With transition-state theory on optB88-vdW//r2SCAN+rVV10, we obtain for the reaction N-H* + RuCp2 → N-Ru(C5H5)* + CpH (RuCp2 = bis(cyclopentadienyl)ruthenium) on a-Si3N4 with 4.3 F/nm² and 4.3 NH/nm² (surface cell area 1.16 nm², p = 10 Pa) (remark: r2SCAN+rVV10 missed its lab check on sticking probabilities; a higher saddle may lie on the way; its edge-sharing tetrahedra may be unusually reactive; one patch of a glass that a learned potential made; the slab has a lower form) a k_B T² d ln k/dT for the reaction from the adsorbed state at 250 °C of 2.24 eV, a log10 of the surface reaction rate constant relative to the adsorbed state, k in s⁻¹, T = 250 °C of -8.7, a log10(k_rev/s⁻¹) at 250 °C of 4.9 and a log10 of the one-way (forward) rate per site in s⁻¹ at 250 °C, with no reverse reaction of -14.5.

With transition-state theory on ωB97M-V//r2SCAN+rVV10, we obtain for the reaction Ru(tmm)(CO)3 → RuC7H6O3* (in which the surface's O-H bond parts; Ru(tmm)(CO)3 = tricarbonyl(trimethylenemethane)ruthenium) at a full inhibitor layer of (dimethylamino)trimethylsilane (bound by SiMe3(NMe2) + H* → SiC3H9* + C2H7N; 3.1 per nm²) on HfO2(-111) (monoclinic, hydroxylated, terminal OH 2.3/nm², bridging OH 2.3/nm²) (surface cell area 1.31 nm², p = 10 Pa) (remark: not checked against measurements; a higher saddle may lie on the way; with estimated vibrations) a k_B T² d ln k/dT for the reaction from the adsorbed state at 250 °C of 3.53 eV, a log10 of the surface reaction rate constant relative to the adsorbed state, k in s⁻¹, T = 250 °C of -22.6 and a log10 of the one-way (forward) rate per site in s⁻¹ at 250 °C, with no reverse reaction of -32.4.